At the DFT (PBEsol) level, Zn at the Σ27 (115)[1-10] symmetric tilt grain boundary in fcc Cu (1.0 solute atoms per nm²) (remark: the same calculation in r2SCAN missed its lab check; may depend on the cell's size) shows a segregation energy at the most stable site, relative to the most stable site in bulk Cu (negative = bound) of -0.11 eV.